Formula, Space group, Theory, Volume [Å³ per atom]
Mg9InAl2 intermetallic, "P4/mmm, tetragonal", DFT (PBEsol), 21.1